DFT results

S at the Σ9 (221)[1-10] symmetric tilt grain boundary in fcc Ag (substituting for Ag 1.8 Å from the boundary plane, one solute atom per 0.76 nm²) was studied in DFT (r2SCAN) (remark: this method missed its lab check), where its segregation energy relative to a substitutional site in bulk Ag (negative = favorable segregation) equals -0.12 eV.